DFT results

| formula | space group | method | bulk modulus [GPa] |
|---|---|---|---|
| LiNPd<sub>2</sub>Zr<sub>3</sub> | Fd-3m | GGA-PBEsol | 153 |